According to r2SCAN, C2CaO6Sr (#26) (under biaxial strain of +0.75% in the (001) plane) (remark: doubtful) has a reciprocal of the direction-averaged inverse hole effective mass of 3.904 m0.
According to PBE, B3O6Sc (#5) (remark: without LO-TO splitting) has a maximum zone-center phonon frequency (no LO-TO splitting) of 1482 1/cm.
According to PET-OMat-S+D3(BJ) (machine-learned potential), Al4FeHgSe8 (#216) ((001) biaxial strain, ε∥ = +2.25%, ε⊥ = 0) has an E(ε) − E(0) of 9.860 meV per atom and an average in-plane stress (σxx + σyy)/2 (tensile > 0) of 3.031 GPa.
According to MACE-MPA-0 (machine-learned potential), Al5As2P3 (#160) (uniaxial strain ε = -1% along [0001]) has a mean atomic volume of 22 A^3/atom.
According to PBE, TiAl (P-6m2) (-1.6% biaxial strain in the (11-20) plane) (remark: without LO-TO splitting) has a maximum zone-center phonon frequency (no LO-TO splitting) of 350 1/cm.
At the PBE level, HfSi8Ti2Zr (#8) (under biaxial strain of +2.4% in the (001) plane) shows a mean atomic volume of 16 A^3/atom.
At the revPBE+D3 level, SSeZn2 (#115) (under biaxial strain of +1.6% in the (110) plane) shows a mean atomic volume of 21 A^3/atom.
According to WC, MnNi2Pt (#47) has a magnetization M of 1.2 μB/atom.
As measured, unstrained GaN (hexagonal, P63mc) has a hole mass of 0.8 m_e (300 K). According to GLLB-SC, GaN ((0001) biaxial strain, ε∥ = +3%, ε⊥ = 0) has a reciprocal of the direction-averaged inverse hole effective mass of 0.336 m0.
At the PBE level, a sheet of CdMnCl4 (-2% uniaxial strain in its plane, at right angles to a shortest lattice vector) shows a magnetization M of 0.8 μB/atom.
At the LDA level, Ge4S3Sn4Te9 (#1) (remark: doubtful: the gap is so narrow that the bands may be inverted) shows a reciprocal of the direction-averaged inverse hole effective mass of 0.642 m0.
According to PET-OMat-S (machine-learned potential), GeHf2O8W (#3) has a B0 of 129 GPa.
At the LDA level, S2Zr (#29) (remark: doubtful: the k-points may have missed a band edge, or a crossing of bands) shows an electron effective mass of 0.85 m0.
According to GLLB-SC, Ge2N8Si3Sn (#6) (under biaxial strain of +1.2% in the (001) plane) (remark: doubtful) has a reciprocal of the direction-averaged inverse hole effective mass of 1.733 m0.
According to MACE-MPA-0 (machine-learned potential), Al2BGaN4 (#25) has a lowest q = 0 optical phonon frequency ν_opt (minus sign if imaginary) of 158.6 1/cm.
At the PBEsol level, GeN2OSi (#4) (under biaxial strain of -2.4% in the (001) plane) shows a largest Ge–ligand distance in the first coordination shell of 1.826 Å and an out-of-plane strain normal to (001) of 1.096 %.
At the PBE+D3 level, Al2SeS (R3m) shows a reciprocal of the direction-averaged inverse hole effective mass of 0.559 m0.
At the LAK level, IrCuAl2 (P4/mmm) shows a formation enthalpy of -0.6 eV atom⁻¹.
At the PBEsol level, BaO6Sc2Zr (#14) (remark: doubtful) shows a reciprocal of the direction-averaged inverse hole effective mass of 2.721 m0.
At the PBEsol level, Hf2O6SnSr (#123) (under an applied pressure of 6 GPa) shows a unit-cell parameter a of 4.069 Å, a cell parameter along the c axis of 8.144 Å, a ρ of 8.118 g/cm3, a mean distance to the closest neighbouring atom of 2.201 Å, a shortest bond length from Hf to its first coordination sphere of 2.035 Å and a largest Hf–ligand distance in the first coordination shell of 2.037 Å.
According to PBE+D3, Al4Se3S (P3m1) has a computed direct band gap of 2.106 eV.
According to PBE, CdHgSTe (P3m1) (+1% uniaxial strain along [0001], other dimensions held) has a mean distance to the closest neighbouring atom of 2.657 Å, a shortest bond length from Cd to its first coordination sphere of 2.561 Å and a largest Cd–ligand distance in the first coordination shell of 2.813 Å.
According to PET-OMAD-S (machine-learned potential), Nb2P3Ta (#43) has a mean atomic volume of 16 A^3/atom.
At the MACE-MPA-0 (machine-learned potential) level, NbO4Ti (#119) shows a formation enthalpy of -2.9 eV atom⁻¹.